Calculated properties

We ran PBEsol on Al₃GaAs₃Sb in Pmm2, No. 25 and found that its ΔH_f is -0.30 eV/atom.